Ag2MgSiTe4 [I-4], temperature: 600, bands: hse06, carriers: electrons, doping: 19
functional: strained cells' levels (r²SCAN, without spin-orbit coupling)
electron deformation potential: 3.6 eV

BeZnSi2As4 [I-4]
functional: perturbation theory (r²SCAN)
ε<sub>inf</sub> specified in the AMSET settings: 10.3

CoSn<sub>2</sub> [#140]
functional: OFR2
calculated band gap E<sub>g</sub>: 0.0 eV

MgCd2O3 [P-3m1]
functional: HSEsol
calculated band gap E<sub>g</sub>: 2.1 eV

AgMg<sub>2</sub>InSe<sub>4</sub> [#31], temperature: 300
functional: Boltzmann equation in r²SCAN
direction-averaged lattice contribution to the thermal conductivity at 300 K from Boltzmann transport theory at the r2SCAN level: 1.95 W/(m·K)
lattice thermal conductivity along the least conductive direction at 300 K (BTE, r2SCAN): 1.69 W/(m·K)
max-to-min anisotropy ratio of the phonon thermal conductivity at 300 K from r²SCAN BTE calculations: 1.27
mean fractional phonon linewidth ⟨Γ/ω⟩ at T = 300 K from r²SCAN: 2.0 %
r2SCAN coherence fraction κ<sub>C</sub>/(κ<sub>P</sub> + κ<sub>C</sub>) at 300 K: 5.19 %

corundum-type In<sub>2</sub>O<sub>3</sub>
functional: hybrid DFT (HSE06)
calculated band gap E<sub>g</sub>: 2.8 eV
expt.: optical gap 3.7 eV (corundum (α))

Zn<sub>5</sub>In<sub>2</sub>Te<sub>8</sub> [#5], temperature: 900, bands: hse06, carriers: electrons, doping: 19
functional: perturbation theory (r²SCAN)
ε<sub>inf</sub> specified in the AMSET settings: 8.5

NaLi<sub>2</sub>AsO<sub>4</sub> [#31]
functional: G0W0 from r²SCAN
one-shot GW lifetime of electrons 15 eV above the bottom of the conduction band: 6.02 fs